{"compound": "α-cristobalite SiO2(101) with 4.9 single silanols per nm²", "system": "band of the Si-O stretch of O bonded to Ru and Si (mixed with the bend of CH bonded to two C and Ru; C-C stretch of CH bonded to two C and Ru; 2 modes per cell) at the reacting site before the step O-Ru(C5H5)* + H2O → O-Ru(OH)* + CpH (earlier: RuCp2 binds at O-H and loses Cp as CpH), 1.6 nm² cell", "method": "r²SCAN+rVV10", "mean length of the stretching bonds [Å]": 1.592, "Cartesian force constant between the bond's two atoms (along the bond) [eV/Å²]": 31.0, "share of the named motion in the band [%]": 37}